Calculated properties

rhombohedral Cu₇Nb₆ (R-3m, #166), (10-11) slab, 4.2 Å slab
functional: HSE06
density of states within about 0.2 eV of the Fermi energy: 0.538 states/eV per atom

trigonal C₂Y₃ (P-3m1, #164)
functional: r2SCAN
a-axis length: 3.634 angstrom
unit cell dimension c: 9.306 angstrom
crystallographic density D_x: 4.535 g/cm3
mean nearest-neighbour distance: 2.436 angstrom
closest atom–atom distance: 2.385 angstrom

rhombohedral Cr₂O₈Sr₃ (R-3m, #166), neutral missing O atom (2-fold site), 26-atom cell, μ_i = μ_i(pure element)
functional: r2SCAN+rVV10
remark: doubtful: it includes the strain energy of another functional's geometry
formation energy E_f: 4.55 eV

monoclinic AlSbTi₄ (C2/m, #12), (110) slab, 10.2 Å slab
functional: r2SCAN
mean nearest-neighbour distance: 2.730 angstrom
vertical distance between the film's topmost and bottommost nuclei: 8.766 angstrom
closest atom–atom distance: 2.638 angstrom

RbTlO (C2/m), (110) surface, 10.6 Å film
functional: HSE06
E_surf: 0.21 J m-2

Y6PdBi2 (P-62m), (10-10) surface, 7.2 Å film
functional: PBEsol
E_surf: 0.98 J m-2

monoclinic Br₄MnPb (P2/m, #10), two-dimensional crystal, 3-layer-thick film
functional: HSE06+D3
mean nearest-neighbour distance: 2.773 angstrom
thickness t measured between outermost atomic centres: 15.98 angstrom
avg. interlayer spacing: 6.374 angstrom

orthorhombic Ag₃Al₂Ga₆InLa₃ (F222, #22)
functional: PBEsol
density of states within about 0.4 eV of the Fermi energy: 0.278 states/eV per atom
mixing enthalpy with respect to I-4m2 LaAgGa₂Al and I-4m2 LaAgGa₂In: 0.072 meV per atom